PdBe2S3 (P42/mmc)
functional: r2SCAN
heat of formation: -0.95 eV/atom